Computed values

[PBEsol] tetragonal Ga2TeS2 (#109) (remark: doubtful: the cell and its end members may not have kept one structure): ΔE_mix vs. I41md Ga2S3 and I41md Ga2Te3 = -37.88 meV per atom